First-principles data

Compound; Symmetry; Case; Theory; Remark; Result
NaPbI₃; Pm3̄m, No. 221; -; BLYP; -; Poisson's ratio (Hill) 0.336
Ca2TiBiO6; Fm-3m; -; SevenNet-0 (machine-learned potential); -; formation energy from the elements -2.29 eV atom⁻¹
ZnLa2P2Te; P-6m2; +1.5% biaxial strain in the (0001) plane, other dimensions held; PBE; without LO-TO splitting; ω_max(Γ) 407 1/cm
LiAgP2S6; C2; -; PBEsol; -; calculated minimum vertical band gap 1.465 eV
Ba₂ZrTiO₆; Pmm2, No. 25; +1% biaxial strain in the (010) plane; rigid-ion Morse (force field); doubtful; cell volume per atom 14.0 A^3/atom
HfGeSi2O8; Pmmm; at 20 GPa; r2SCAN; -; "longest O–X distance (X = first-shell neighbor) 1.936 angstrom; relative volume variation -6.363 %"
BaPbTi₂O₆; P4/mmm, No. 123; -; LDA; -; calculated band-gap energy 1.83 eV
CdCoF4; Cmmm; +3% shear strain between [001] and [100]; PBEsol; -; magnetic moment 0.50 μB per atom
SiO₂; P6₂22, No. 180; +4.5% uniaxial strain along [1-100]; PBEsol; -; "energy relative to the unstrained structure 10.57 meV atom⁻¹; uniaxial stress σ (positive in tension) 5.705 GPa"
InAlPSb; Pmm2, No. 25; -; HSE06; -; calculated band-gap energy 0.68 eV
AgBiSCl₂; Cmcm, No. 63; -; PET-OMAD-S+D3(BJ) (machine-learned potential); -; formation energy from the elements -0.72 eV atom⁻¹
AuInSn; P3m1, No. 156; -; PBEsol; -; "near-Fermi-level density of states (DOS, window half-width ≈ 0.2 eV) 0.430 states/eV per atom; average electron speed at the Fermi level 10.81 10⁵ m/s"